Simulation summary

Calculations on tetragonal NaHfRuH$_{6}$ (space group I$\bar{4}$, No. 82) with r2SCAN meta-GGA yield a net magnetization of 0.00 μB/atom.
Calculations on orthorhombic Ca$_{2}$NiRhN$_{2}$ (space group Pmmm, No. 47) with r2SCAN meta-GGA yield a ρ(300 K) of 6.7 μΩ-cm.
With DFT (PBEsol), we obtain for tetragonal HfGeAs (space group P4/nmm, No. 129) an average volume per atom of 18.0 Å3/atom.
Calculations on rhombohedral thallium(I) hexafluoroarsenate (space group R$\bar{3}$, No. 148) with r2SCAN+rVV10 yield a calculated density of 5.66 g/cm^3, a formation energy ΔE$_{cp}$ relative to the most competing phases of -169 meV atom⁻¹ and an E$_{coh}$ of 3.71 eV per atom.
With r2SCAN meta-GGA, we obtain for hexagonal LuNiP (space group P$\bar{6}$m2, No. 187) a net magnetization of 0.00 μB/atom.
Calculations on SrGa2 (space group P6/mmm) with r2SCAN meta-GGA yield a net magnetization of 0.00 μB/atom.
With GW (G₀W₀@r2SCAN), we obtain for Cs2HfP2 (space group Ibam) a computed bandgap of 1.82 eV.
With r2SCAN meta-GGA, we obtain for Sr2HfZrO6 (space group P21/c) a calculated density of 6.52 g/cm^3, a formation energy ΔE$_{cp}$ relative to the most competing phases of 0 meV atom⁻¹ and an E$_{coh}$ of 6.89 eV per atom.